Crystal & Symmetry & Method & Result \\
\hline
RaMnS2 & Cmcm, no. 63 & r²SCAN+rVV10 & formation energy -1.76 eV per atom \\
MoNiPt2 & Pmmm, no. 47 & r2SCAN & interband ε2 at 0.5 eV 47; interband ε2 at 0.75 eV 54; interband ε2 at 1 eV 46; interband ε2 at 1.25 eV 48; interband ε2 at 1.5 eV 46; interband ε2 at 2 eV 43 \\